r²SCAN run on elemental silicon (Si), substitutional O dopant, charge -1, C2v symmetry, atom: the defect's O, with 2 Si as neighbours finished: single-atom spring constant k_max along the stiffest direction with all other atoms clamped = 37.2 eV/Å², self-force constant along the middle principal axis with the rest of the lattice frozen = 4.96 eV/Å², minimum principal value of the onsite force-constant tensor Φ_ii (all other atoms clamped) = 2.35 eV/Å²